DFT results

formula	symmetry	system	functional	remark	mean outward shift of the defect site's first shell of neighbours [Å]	largest shift of a host atom [Å]
In₄GeS₃	I4/mmm	neutral vacancy on the In sublattice (next to 1 Ge and 5 S), simulation box of 32 atoms	r2SCAN	-	0.169	0.199
TiMoMn₄	F-43m	neutral antisite Ti on the Mo sublattice, simulation box of 24 atoms	r2SCAN	-	-0.001	0.012
Rb₂Se₅	C2/m	neutral vacancy on the Se sublattice (4-fold site), simulation box of 28 atoms	r2SCAN	-	0.226	1.383
IrPdSi	F-43m	neutral vacancy on the Pd sublattice, simulation box of 48 atoms	r2SCAN	-	-0.163	0.163
Ti3WGeSi7	P2	neutral Si vacancy (site 5 of 7), 36-atom cell	r2SCAN	-	-0.023	0.127
Mg₂ScPd₃	P4/mmm	neutral antisite Pd on the Mg sublattice, simulation box of 24 atoms	r2SCAN	-	-0.001	0.206
ordered In₀.₁₂₅Ga₀.₈₇₅P	Amm2	neutral vacancy on the Ga sublattice (site 3 of 4), simulation box of 32 atoms	r2SCAN	-	0.021	0.068
ordered In₀.₂₅Al₀.₇₅As	P-4m2	neutral antisite In on the As sublattice (site 2 of 5), simulation box of 32 atoms	r2SCAN	-	0.150	0.221
Ir₃Rh₅	Pmm2	neutral vacancy on the Rh sublattice (site 2 of 4), simulation box of 32 atoms	r2SCAN	-	-0.034	0.048
TiAuZnGa	Pmmm	neutral antisite Zn on the Ga sublattice, simulation box of 32 atoms	r2SCAN	-	-0.014	0.043
Ba₃Al₅	P6₃/mmc	neutral vacancy on the Al sublattice (10-fold site), simulation box of 32 atoms	r2SCAN	-	-0.054	0.354
Ti3Nb3Co7	R3m	neutral Co vacancy (site 3 of 3), 52-atom cell	r2SCAN	doubtful	-0.024	0.100